Within the Bethe-Salpeter equation (on r2SCAN's bands), Tl2MoO4 [C2] (gap: HSE06) is found to have a BSE binding energy of the lowest singlet exciton of 0.644 eV, an E(first bright exciton) − E(S1) of 49 meV, an energy spacing from the lowest singlet exciton (S1) to the first nondark one of 0.000 meV, a total oscillator strength density of the lowest-lying bright exciton of 2.19 per nm³, a first bright exciton's oscillator strength in its most strongly absorbed polarisation of 6.6 per nm³ and an E(S1) − E(T1) of 247.9 meV.
Within the Bethe-Salpeter equation (on r2SCAN's bands), F20K5V3 [C2/m] is found to have a BSE binding energy of the lowest singlet exciton of 2.562 eV, an energy spacing from the lowest singlet exciton (S1) to the first nondark one of 843 meV and an E(S1) − E(T1) of 195.7 meV.
BH4P [Amm2] was studied in the Bethe-Salpeter equation (on r2SCAN's bands), where its BSE binding energy of the lowest singlet exciton equals 1.092 eV, its E(first bright exciton) − E(S1) equals 0.000 meV, its total oscillator strength density of the lowest-lying bright exciton equals 11.72 per nm³, its first bright exciton's oscillator strength in its most strongly absorbed polarisation equals 35.2 per nm³ and its E(S1) − E(T1) equals 304.5 meV.
Rb3Se4Ta [Pnma] (gap: HSE06) was studied in the Bethe-Salpeter equation (on r2SCAN's bands), where its BSE binding energy of the lowest singlet exciton equals 1.098 eV, its E(first bright exciton) − E(S1) equals 260 meV, its energy spacing from the lowest singlet exciton (S1) to the first nondark one equals 260 meV, its total oscillator strength density of the lowest-lying bright exciton equals 0.38 per nm³, its first bright exciton's oscillator strength in its most strongly absorbed polarisation equals 1.1 per nm³ and its E(S1) − E(T1) equals 213.3 meV.
Within the Bethe-Salpeter equation (on r2SCAN's bands), BaFO2Sc [P4/mmm] is found to have a BSE binding energy of the lowest singlet exciton of 0.670 eV, an E(first bright exciton) − E(S1) of 268 meV, an energy spacing from the lowest singlet exciton (S1) to the first nondark one of 0.000 meV, a total oscillator strength density of the lowest-lying bright exciton of 2.82 per nm³, a first bright exciton's oscillator strength in its most strongly absorbed polarisation of 4.2 per nm³ and an E(S1) − E(T1) of 61.7 meV.
Mg3ZnO4 [Cmmm] was studied in the Bethe-Salpeter equation (on r2SCAN's bands), where its BSE binding energy of the lowest singlet exciton equals 0.423 eV, its E(first bright exciton) − E(S1) equals 387 meV and its E(S1) − E(T1) equals 130.9 meV.
Within the Bethe-Salpeter equation (on r2SCAN's bands), F6H3N [P1] is found to have a BSE binding energy of the lowest singlet exciton of 5.335 eV, an E(first bright exciton) − E(S1) of 0.000 meV, a total oscillator strength density of the lowest-lying bright exciton of 0.34 per nm³, a first bright exciton's oscillator strength in its most strongly absorbed polarisation of 1.0 per nm³ and an E(S1) − E(T1) of 1869.4 meV.
F12H8K2Pd [P-1] was studied in the Bethe-Salpeter equation (on r2SCAN's bands), where its BSE binding energy of the lowest singlet exciton equals 4.979 eV, its energy spacing from the lowest singlet exciton (S1) to the first nondark one equals 4123 meV and its E(S1) − E(T1) equals 791.0 meV.
Within the Bethe-Salpeter equation (on r2SCAN's bands), FNTh [R-3m] is found to have a BSE binding energy of the lowest singlet exciton of 0.520 eV and an E(S1) − E(T1) of 51.0 meV.
Cs2WO4 [Pnma] (gap: G0W0) was studied in the Bethe-Salpeter equation (on r2SCAN's bands), where its BSE binding energy of the lowest singlet exciton equals 2.764 eV, its E(first bright exciton) − E(S1) equals 324 meV, its energy spacing from the lowest singlet exciton (S1) to the first nondark one equals 324 meV, its total oscillator strength density of the lowest-lying bright exciton equals 0.10 per nm³, its first bright exciton's oscillator strength in its most strongly absorbed polarisation equals 0.3 per nm³ and its E(S1) − E(T1) equals 420.4 meV.
Cl4NReTl2 [P4mm] was studied in the Bethe-Salpeter equation (on r2SCAN's bands), where its BSE binding energy of the lowest singlet exciton equals 1.095 eV and its E(S1) − E(T1) equals 389.8 meV.
Within the Bethe-Salpeter equation (on r2SCAN's bands), Hg2MoO4·H2O [P1] is found to have a BSE binding energy of the lowest singlet exciton of 0.524 eV, an E(first bright exciton) − E(S1) of 0.000 meV, an energy spacing from the lowest singlet exciton (S1) to the first nondark one of 0.000 meV, a total oscillator strength density of the lowest-lying bright exciton of 2.85 per nm³, a first bright exciton's oscillator strength in its most strongly absorbed polarisation of 8.6 per nm³ and an E(S1) − E(T1) of 318.2 meV.
cubic perovskite O3SrZr was studied in the Bethe-Salpeter equation (on r2SCAN's bands), where its BSE binding energy of the lowest singlet exciton equals 0.414 eV, its E(first bright exciton) − E(S1) equals 22 meV, its total oscillator strength density of the lowest-lying bright exciton equals 2.48 per nm³ and its E(S1) − E(T1) equals 38.3 meV.
Br2H4IN [P-42m] was studied in the Bethe-Salpeter equation (on r2SCAN's bands), where its BSE binding energy of the lowest singlet exciton equals 1.028 eV and its E(S1) − E(T1) equals 535.4 meV.
Cs3H(SH)2 [C2/m] was studied in the Bethe-Salpeter equation (on r2SCAN's bands), where its BSE binding energy of the lowest singlet exciton equals 0.923 eV, its E(first bright exciton) − E(S1) equals 0.000 meV, its energy spacing from the lowest singlet exciton (S1) to the first nondark one equals 0.000 meV, its total oscillator strength density of the lowest-lying bright exciton equals 2.91 per nm³, its first bright exciton's oscillator strength in its most strongly absorbed polarisation equals 8.7 per nm³ and its E(S1) − E(T1) equals 521.9 meV.
Within the Bethe-Salpeter equation (on r2SCAN's bands), Na2HSI [R3m] is found to have a BSE binding energy of the lowest singlet exciton of 0.845 eV, an E(first bright exciton) − E(S1) of 0.000 meV, a total oscillator strength density of the lowest-lying bright exciton of 0.13 per nm³, a first bright exciton's oscillator strength in its most strongly absorbed polarisation of 0.2 per nm³ and an E(S1) − E(T1) of 825.6 meV.
K2LiAuS2 [Cccm] (gap: G0W0) was studied in the Bethe-Salpeter equation (on r2SCAN's bands), where its BSE binding energy of the lowest singlet exciton equals 0.942 eV, its E(first bright exciton) − E(S1) equals 469 meV, its energy spacing from the lowest singlet exciton (S1) to the first nondark one equals 149 meV, its total oscillator strength density of the lowest-lying bright exciton equals 2.03 per nm³, its first bright exciton's oscillator strength in its most strongly absorbed polarisation equals 6.1 per nm³ and its E(S1) − E(T1) equals 152.4 meV.
BBeGaO4 [I-4] was studied in the Bethe-Salpeter equation (on r2SCAN's bands), where its BSE binding energy of the lowest singlet exciton equals 0.706 eV, its E(first bright exciton) − E(S1) equals 0.000 meV, its total oscillator strength density of the lowest-lying bright exciton equals 2.69 per nm³, its first bright exciton's oscillator strength in its most strongly absorbed polarisation equals 4.0 per nm³ and its E(S1) − E(T1) equals 224.4 meV.
HKS [P21/m] was studied in the Bethe-Salpeter equation (on r2SCAN's bands), where its BSE binding energy of the lowest singlet exciton equals 1.254 eV, its E(first bright exciton) − E(S1) equals 76 meV, its total oscillator strength density of the lowest-lying bright exciton equals 0.16 per nm³ and its E(S1) − E(T1) equals 652.6 meV.
InK2Se4Ta [I-42m] was studied in the Bethe-Salpeter equation (on r2SCAN's bands), where its BSE binding energy of the lowest singlet exciton equals 0.488 eV and its E(S1) − E(T1) equals 69.9 meV.
Na3TaS4 [P-421c] was studied in the Bethe-Salpeter equation (on r2SCAN's bands), where its BSE binding energy of the lowest singlet exciton equals 0.660 eV, its E(first bright exciton) − E(S1) equals 84 meV, its energy spacing from the lowest singlet exciton (S1) to the first nondark one equals 84 meV, its total oscillator strength density of the lowest-lying bright exciton equals 0.24 per nm³, its first bright exciton's oscillator strength in its most strongly absorbed polarisation equals 0.4 per nm³ and its E(S1) − E(T1) equals 125.1 meV.
Within the Bethe-Salpeter equation (on r2SCAN's bands), Cs4ZrTe3Se [Pnma] (gap: HSE06) is found to have a BSE binding energy of the lowest singlet exciton of 1.155 eV, an E(first bright exciton) − E(S1) of 223 meV, an energy spacing from the lowest singlet exciton (S1) to the first nondark one of 5 meV, a total oscillator strength density of the lowest-lying bright exciton of 0.06 per nm³, a first bright exciton's oscillator strength in its most strongly absorbed polarisation of 0.2 per nm³ and an E(S1) − E(T1) of 205.8 meV.
Within the Bethe-Salpeter equation (on r2SCAN's bands), Cl2O2W [Fmm2] is found to have a BSE binding energy of the lowest singlet exciton of 1.023 eV, an E(first bright exciton) − E(S1) of 263 meV, a total oscillator strength density of the lowest-lying bright exciton of 0.16 per nm³, a first bright exciton's oscillator strength in its most strongly absorbed polarisation of 0.5 per nm³ and an E(S1) − E(T1) of 343.4 meV.
L-FOSb was studied in the Bethe-Salpeter equation (on r2SCAN's bands), where its BSE binding energy of the lowest singlet exciton equals 0.501 eV and its E(S1) − E(T1) equals 574.1 meV.
wurtzite ClLi (gap: G0W0) was studied in the Bethe-Salpeter equation (on r2SCAN's bands), where its BSE binding energy of the lowest singlet exciton equals 1.242 eV, its E(first bright exciton) − E(S1) equals 0.000 meV, its total oscillator strength density of the lowest-lying bright exciton equals 6.40 per nm³ and its E(S1) − E(T1) equals 173.2 meV.
Within the Bethe-Salpeter equation (on r2SCAN's bands), B1 BrK is found to have a BSE binding energy of the lowest singlet exciton of 0.959 eV, an E(first bright exciton) − E(S1) of 0.000 meV, a total oscillator strength density of the lowest-lying bright exciton of 7.90 per nm³, a first bright exciton's oscillator strength in its most strongly absorbed polarisation of 7.9 per nm³ and an E(S1) − E(T1) of 151.1 meV. When BrK (Fm-3m) is measured, the exciton binding energy is 0.7 eV (tightly bound (Frenkel) exciton).
Within the Bethe-Salpeter equation (on r2SCAN's bands), FLiNa2Te [P4/mmm] is found to have a BSE binding energy of the lowest singlet exciton of 0.416 eV, an E(first bright exciton) − E(S1) of 374 meV and an E(S1) − E(T1) of 47.2 meV.
Within the Bethe-Salpeter equation (on r2SCAN's bands), Ba2MgMoN4 [P3121] (gap: HSE06) is found to have a BSE binding energy of the lowest singlet exciton of 0.485 eV, an E(first bright exciton) − E(S1) of 0.000 meV, an energy spacing from the lowest singlet exciton (S1) to the first nondark one of 0.000 meV, a total oscillator strength density of the lowest-lying bright exciton of 0.12 per nm³, a first bright exciton's oscillator strength in its most strongly absorbed polarisation of 0.4 per nm³ and an E(S1) − E(T1) of 202.5 meV.
CsH [Cmcm] was studied in the Bethe-Salpeter equation (on r2SCAN's bands), where its BSE binding energy of the lowest singlet exciton equals 0.527 eV, its E(first bright exciton) − E(S1) equals 24 meV, its total oscillator strength density of the lowest-lying bright exciton equals 1.49 per nm³, its first bright exciton's oscillator strength in its most strongly absorbed polarisation equals 4.5 per nm³ and its E(S1) − E(T1) equals 218.4 meV.
Within the Bethe-Salpeter equation (on r2SCAN's bands), B3Ba4KN6 [Im-3m] (gap: G0W0) is found to have a BSE binding energy of the lowest singlet exciton of 0.535 eV, an energy of the first bright exciton relative to the lowest singlet of 107 meV, a total oscillator strength density of the lowest-lying bright exciton of 2.16 per nm³ and a first bright exciton's oscillator strength in its most strongly absorbed polarisation of 2.2 per nm³.
tetragonal F2Sn was studied in the Bethe-Salpeter equation (on r2SCAN's bands), where its BSE binding energy of the lowest singlet exciton equals 0.799 eV and its E(S1) − E(T1) equals 995.0 meV.
Br2S3 [P2/c] was studied in the Bethe-Salpeter equation (on r2SCAN's bands), where its BSE binding energy of the lowest singlet exciton equals 0.276 eV.